Simulation summary

In2GaAl2Sb5 [No. 119] was studied in SevenNet-l3i5 (machine-learned potential), where its bulk elastic modulus equals 37 GPa.
YNiB2 [No. 38] was studied in PET-OMat-S (machine-learned potential), where its bulk elastic modulus equals 126 GPa.